{"formula": "zirconium oxide (ZrO₂)", "sg": "P2₁/c", "case": "baddeleyite-type, a < b < c setting, β = 99°, fully relaxed uniaxial tension in the [100] direction", "xc": "r2SCAN", "shortest interatomic distance d(Zr–O) at the highest stress for pairs that were neighbours before straining [angstrom]": 2.07, "d_max(Zr–O) at peak stress over pairs that are neighbors at zero strain [angstrom]": 2.38, "smallest oxygen–oxygen separation at maximum stress between atoms that were neighbours at zero strain [angstrom]": 2.56, "max. O-O interatomic distance at max. stress (zero-strain neighbor list) [angstrom]": 2.66}